First-principles data

## aqueous-phase [Ti(C$_{6}$H$_{8}$N$_{3}$O$_{2}$)(OH)$_{3}$], distorted octahedral, singlet, ligand bound by 1 amine N, 1 carboxyl O and 1 ring N, protonated at ring N; ligand, in any protonation state: L-histidinate
B3LYP-D4/C-PCM with no outer waters results
bond length from Ti to the ligand's carboxyl O: 2.066 Å
bond length from Ti to the ligand's amine N: 2.228 Å
bond length from Ti to the ligand's ring N: 2.263 Å
shortest bond length from Ti to hydroxide: 1.837 Å
longest bond length from Ti to hydroxide: 1.860 Å